crystal, symmetry, case, theory, remark, result
CrCuSe2, R3m, under an applied pressure of 10 GPa, PBEsol+DMFT, -, max. long-lived d moment (PM state) 3.117 μ_B; max. instantaneous d moment 3.362 μ_B
Zn2CdMg2O5, R3m, -, MACE-MPA-0 (machine-learned potential), without LO-TO splitting, maximum zone-center phonon frequency (no LO-TO splitting) 556 cm-1